Computed values

Crystal  Space group  Case  Functional  Remark  Result
monoclinic ordered In0.5Ga0.5P  Cm, No. 8  under 1 GPa pressure  GGA-PBEsol  -  harmonic mean of the directional hole effective masses 0.177 mₑ
monoclinic Mg2CdZnTe4  Pm, No. 6  -  GGA-PBEsol  -  harmonic mean of the directional hole effective masses 0.240 mₑ; VRH shear modulus G 14.42 GPa; VRH Young's modulus 38.69 GPa
rhombohedral PbCdSe2  R3m, No. 160  -  GLLB-SC  -  harmonic mean of the directional hole effective masses 0.706 mₑ
AlNbC2  P63mc  on the lattice of GaNbC2  GGA-PBEsol  -  harmonic mean of the directional hole effective masses 0.788 mₑ
tetragonal CdAlGaS4  I-4, No. 82  -2% biaxial strain parallel to (110)  GGA-PBEsol  -  harmonic mean of the directional hole effective masses 0.475 mₑ; energy relative to the unstrained structure 4.919 meV/atom; mean biaxial stress (tension positive) -1.691 GPa
BaAl2HfO6  R32  -  RPBE  -  harmonic mean of the directional hole effective masses 1.103 mₑ
TiBr4  C2/c  +2.4% biaxial strain in the (001) plane, other dimensions held  PBE+D3(BJ)  doubtful  harmonic mean of the directional hole effective masses 1.023 mₑ
CuAu-ordered Al0.5In0.5As  -  +2.4% biaxial strain parallel to (001)  rSCAN  -  harmonic mean of the directional hole effective masses 0.159 mₑ
Li3BiO4  Pmn21  -  RPBE  -  harmonic mean of the directional hole effective masses 1.277 mₑ
Ba3Si6N2O12  P-3  +2% uniaxial strain along [1-100]  r²SCAN  doubtful  harmonic mean of the directional hole effective masses 1.942 mₑ
NaLiNb2O6  R3  +3% shear strain between [0001] and [11-20]  GGA-PBE  doubtful  harmonic mean of the directional hole effective masses 2.485 mₑ
tetragonal SrPbTi2O6  I-42m, No. 121  -  WC  doubtful  harmonic mean of the directional hole effective masses 1.045 mₑ
rhombohedral GeBiSbTe4  R-3m, No. 166  uniaxial strain ε = +2% along [1-100]  rVV10  -  harmonic mean of the directional hole effective masses 0.080 mₑ; energy relative to the unstrained structure 2.521 meV/atom; longitudinal stress in uniaxial tension (+) or compression (−) 1.131 GPa
monoclinic GeSn2N4  P21/m, No. 11  -  GGA-PBEsol  doubtful  harmonic mean of the directional hole effective masses 4.370 mₑ
trigonal K2PtC2  P-3m1, No. 164  -  r²SCAN  doubtful  harmonic mean of the directional hole effective masses 0.477 mₑ
orthorhombic Na3VAs2Cl2  Fmm2, No. 42  under 2 GPa pressure  vdW-DF-cx  doubtful: the gap is so narrow that the bands may be inverted  harmonic mean of the directional hole effective masses 0.374 mₑ